Simulation summary

Ag3BiS4 (I-42m) by PET-OMAD-S (machine-learned potential) => elastic stiffness coefficient c44 15.64 GPa, ν (Hill average) 0.423, longitudinal sound velocity vl (polycrystalline) 3.571 km s⁻¹, polycrystalline shear wave velocity 1.304 km s⁻¹, Debye temperature from elastic wave velocities 152.8 K
Zr4N3 (R-3m) by PET-MAD-S 1.6 (machine-learned potential) (remark: doubtful: the cell is unstable against strain in DFT) => elastic stiffness coefficient c44 91.75 GPa, ν (Hill average) 0.246, longitudinal sound velocity vl (polycrystalline) 6.609 km s⁻¹, polycrystalline shear wave velocity 3.834 km s⁻¹, Debye temperature from elastic wave velocities 523.4 K
BaGaSb (P3m1) by PBEsol => elastic stiffness coefficient c44 33.14 GPa, ν (Hill average) 0.266, longitudinal sound velocity vl (polycrystalline) 3.394 km s⁻¹, polycrystalline shear wave velocity 1.918 km s⁻¹, Debye temperature from elastic wave velocities 202.2 K
HfMo4 (R-3m) by PET-OMat-S (machine-learned potential) => elastic stiffness coefficient c44 97.11 GPa, ν (Hill average) 0.328, longitudinal sound velocity vl (polycrystalline) 5.347 km s⁻¹, polycrystalline shear wave velocity 2.703 km s⁻¹, Debye temperature from elastic wave velocities 353.4 K